Compound  Symmetry  System  Theory  Remark  Mean electron mass [electron masses]  observed
trigonal calcium phosphide  P-3m1  uniaxial strain ∥ [11-20]: +1%  LDA  -  0.55  -
BaK2S2  P-3m1  +0.5% uniaxial strain along [11-20]  WC  -  0.32  -
hexagonal LiBiO₂  P-6m2  -  PBE+D3(BJ)  doubtful  2.01  -
rhombohedral Lu₄Ti₃O₁₂  R-3  -3% biaxial strain parallel to (0001)  PBEsol  doubtful  1.87  -
In3Ga2AlP6  Cm  +1.5% biaxial strain in the (001) plane  LDA  -  0.10  -
orthorhombic calcium fluoride  Pnma  uniaxial strain ∥ [010]: -2%  r2SCAN  -  1.30  -
cubic calcium hafnate  -  pressure: 3 GPa  PBE  -  0.52  -
tetragonal BaPbSn₂O₆  P4/mmm  -  PBE  -  0.20  -
AlBN2  P3m1  at 4 GPa  PBE  -  0.50  -
tetragonal SiWO₅  I4mm  -  PBE  doubtful  1.11  -
orthorhombic ordered Mg₀.₂₅Zn₀.₇₅O  Amm2  -1.2% biaxial strain parallel to (010)  PBEsol  -  0.22  -
monoclinic InGaAlN₃  Cm  +3% (001) biaxial strain, out-of-plane dimension fixed  PBEsol  -  0.13  -
orthorhombic AlIn₂N₃  Cmcm  -  rev-vdW-DF2  -  0.10  -
trigonal Hf₃SnS₈  P-3m1  -  rVV10  -  0.57  -
wurtzite boron phosphide  -  +1% (0001) biaxial strain, out-of-plane dimension fixed  GFN1-xTB (tight binding)  doubtful  0.58  unstrained BP (zincblende, F-43m): electron mass = 0.67 m_e (300 K)
monoclinic Na₂Bi₂S₃Te  Cm  uniaxial strain ∥ [100]: +1.6%  GLLB-SC  -  0.28  -
hexagonal sodium scandium tetrafluoride  P-6  +2% (11-20) biaxial strain, out-of-plane dimension fixed  PBEsol  doubtful  6.81  -
hexagonal RbLiO  P6₃/mmc  -  LDA  -  0.36  -
orthorhombic Hf₃Si₃N₈  Imm2  -  GLLB-SC  -  0.56  -
trigonal ZrSi₇C₈  P3m1  -  PBEsol  -  0.32  -
CdI2-type magnesium iodide  -  -1% biaxial strain parallel to (0001)  PBE+D3(BJ)  -  0.46  -
Ba2AlTaO6  P4/mmm  -  revPBE  -  0.41  -
MoCrO6  Pm  -  LDA+U  doubtful: it relaxed to a cell whose proportions differ from the given one's by over 8%  1.86  -
α-cesium lead tribromide  -  pressure: 2 GPa  PBE  -  0.19  -